Within r²SCAN, V2Cr2C3 in C2/m is found to have a mean phonon frequency (V) of 281 cm-1, a mean phonon frequency (Cr) of 259 cm-1 and a mean phonon frequency (C) of 628 cm-1. Within HSE, LiTlHPO3 in C2 is found to have an electronic permittivity of 3.24, a refractive index of 1.80, a birefringence of 0.050, a reflectance below the gap of 0.082 and an electronic polarisability of 9.64 Å³ per formula unit. Within r²SCAN, the Hf 4f core level of HfPtSi in Pnma (reference: hafnium, in space group 194) is found to have a binding energy from the Fermi level of 14.76 eV, a binding energy shift of 0.56 eV, an initial state part of the shift of 0.34 eV and a screening part of the shift of 0.22 eV. Within HSE06 + spin-orbit coupling, hole transport in In2GeTe4 in I-4 is found to have a Seebeck coefficient at 600 K (doping 1e+18 per cm³) of 688 μV/K, a Seebeck coefficient at 600 K (doping 1e+19 per cm³) of 491 μV/K, a Seebeck coefficient at 600 K (doping 1e+20 per cm³) of 295 μV/K and a Seebeck coefficient at 600 K (doping 1e+21 per cm³) of 106 μV/K. Within r²SCAN, Mg2B2O5 in P-1 is found to have a strongest infrared line of 1418 cm-1, a strongest infrared line's intensity of 1681 km/mol, a total infrared intensity of 6832 km/mol and a highest polar longitudinal frequency of 1571 cm-1. Hole transport in LaAs2 in P2_1/c was studied in r2SCAN + spin-orbit coupling (remark: The undoped crystal's own electrons and holes change the coefficient by 10 μV/K or more up to 10¹⁸ per cm³ at 300 K, up to 10¹⁹ at 600 K and up to 10²⁰ at 900 K, and the second set's often at heavier doping and lower temperature too. Those values, of which some even have their sign reversed, hang on the gap, and on giving electrons and holes the same relaxation time. r2SCAN usually makes a gap too narrow. HSE06 gives these bands a gap of 0.37 eV), where its Seebeck coefficient at 900 K (doping 1e+18 per cm³) equals -29 μV/K, its Seebeck coefficient at 900 K (doping 1e+19 per cm³) equals 31 μV/K, its Seebeck coefficient at 900 K (doping 1e+20 per cm³) equals 221 μV/K and its Seebeck coefficient at 900 K (doping 1e+21 per cm³) equals 112 μV/K. Hole transport in RbBe2(BO3)F2 in R32 was studied in HSE06 + spin-orbit coupling, where its Seebeck coefficient at 300 K (doping 1e+18 per cm³) equals 717 μV/K, its Seebeck coefficient at 300 K (doping 1e+19 per cm³) equals 519 μV/K, its Seebeck coefficient at 300 K (doping 1e+20 per cm³) equals 321 μV/K and its Seebeck coefficient at 300 K (doping 1e+21 per cm³) equals 129 μV/K. Ca2NBr in R-3m was studied in r²SCAN, where its mean on site force constant (Ca) equals 111 N/m, its mean on site force constant (N) equals 112 N/m and its mean on site force constant (Br) equals 59 N/m. Cu2HgSiTeS3 in Cm was studied in r2SCAN + spin-orbit coupling (remark: The undoped crystal's own electrons and holes change the coefficient by 10 μV/K or more up to 10¹⁸ per cm³ at 600 K and up to 10¹⁹ at 900 K, and the second set's often at heavier doping and lower temperature too. Those values, of which some even have their sign reversed, hang on the gap, and on giving electrons and holes the same relaxation time. r2SCAN usually makes a gap too narrow. HSE06 gives these bands a gap of 1.21 eV), where its undoped Seebeck coefficient (third, 300 K) equals -687 μV/K, its undoped Seebeck coefficient (third, 600 K) equals -278 μV/K and its undoped Seebeck coefficient (third, 900 K) equals -159 μV/K. PtAlO4 in I4_1md (temperature: 300 K) was studied in r²SCAN, where its lattice thermal conductivity (a) equals 40 W/(m K), its lattice thermal conductivity (b) equals 40 W/(m K) and its lattice thermal conductivity (c) equals 44 W/(m K). Within r²SCAN, LaMg4Ga3 in P4/mmm is found to have a resistivity rise at 300 K of 0.36 % per K, a resistivity at 77 K of 2.5 μΩ cm, a resistivity of 8nm wire along best of three axes at 300 K of 29 μΩ cm, a current weighted mean free path at 300 K of 14 nm, a Drude lifetime at 300 K of 16 fs and an electronic thermal conductivity by Wiedemann Franz at 300 K of 48 W/(m K). Within r2SCAN+rVV10, MgMnIn4Se8 in R3m (temperature: 600 K) is found to have a median free path (heat carriers) of 49 nm, a median speed (heat carriers) of 2.2 km/s and a median lifetime (heat carriers) of 18 ps. Within r²SCAN, ordered Cd0.2Zn0.8Se0.8S0.2 in Imm2 is found to have a largest Pockels coefficient of 3.07 pm/V, a largest n3r of 47.8 pm/V and a largest n3r over the permittivity along the field of 5.04 pm/V. Electron carriers in Sr2ScAlSe5 in Cmc2_1 was studied in r2SCAN + spin-orbit coupling, where its Seebeck coefficient at 600 K (doping 1e+18 per cm³) equals -561 μV/K, its Seebeck coefficient at 600 K (doping 1e+19 per cm³) equals -364 μV/K, its Seebeck coefficient at 600 K (doping 1e+20 per cm³) equals -177 μV/K and its Seebeck coefficient at 600 K (doping 1e+21 per cm³) equals -38 μV/K. Within r²SCAN, RbSm3F10 in Fm-3m (temperature: 300 K) is found to have a median free path (heat carriers) of 47 nm, a median speed (heat carriers) of 2.4 km/s and a median lifetime (heat carriers) of 12 ps. Within r²SCAN, rock-salt NaF is found to have a mean phonon frequency (Na) of 221 cm-1 and a mean phonon frequency (F) of 244 cm-1. Zn3CoAl8O16 in P-4m2 was studied in r2SCAN+U and HSE06, where its electronic permittivity equals 3.18, its ionic permittivity equals 5.39, its refractive index equals 1.78, its birefringence equals 0.000, its reflectance below the gap equals 0.079 and its electronic polarisability equals 26.6 Å³ per formula unit. Within r²SCAN, RbSmO2 in R-3m (temperature: 600 K) is found to have a median speed (heat carriers along the worst direction) of 1.8 km/s and a median lifetime (heat carriers along the worst direction) of 5.1 ps. Within r²SCAN, Li4(BH4)(NH2)3 in I2_13 is found to have a static dielectric constant of 5.7. Within r2SCAN + spin-orbit coupling, hole transport in C2H5KN3O4PS in P-1 (remark: The holes are so heavy that they may hop rather than move in bands, which the calculation assumes) is found to have a Seebeck coefficient at 900 K (doping 1e+18 per cm³) of 815 μV/K, a Seebeck coefficient at 900 K (doping 1e+19 per cm³) of 616 μV/K, a Seebeck coefficient at 900 K (doping 1e+20 per cm³) of 418 μV/K and a Seebeck coefficient at 900 K (doping 1e+21 per cm³) of 216 μV/K. Within r²SCAN, the C 1s core level of Ta4AlC2 in Cmcm (reference: graphite, in space group 194) is found to have a binding energy from the Fermi level of 282.93 eV, a binding energy shift of -1.47 eV, an initial state part of the shift of -0.32 eV and a screening part of the shift of -1.15 eV. Sr3NiScO6 in C2/c was studied in r2SCAN+U, where its mean linear thermal expansion at 300 K equals 11.7 ppm/K, its mean linear thermal expansion from 300 to 1000 K equals 13.0 ppm/K, its fully quasi harmonic thermal expansion at 300 K equals 12.5 ppm/K, its mean Gruneisen parameter at 300 K equals 1.62, its thermal pressure at 300 K equals 4.1 MPa/K and its zero point swelling equals 0.78 % of volume. NbNiTe5 in Cmcm was studied in HSE06 + spin-orbit coupling, where its undoped Seebeck coefficient (300 K) equals 1 μV/K, its undoped Seebeck coefficient (600 K) equals 1 μV/K and its undoped Seebeck coefficient (900 K) equals 0 μV/K. SmCrS3 in Pnma was studied in r²SCAN, where its rms displacement at 298 K (S, a) equals 0.078 Å, its rms displacement at 298 K (S, b) equals 0.075 Å and its rms displacement at 298 K (S, c) equals 0.076 Å.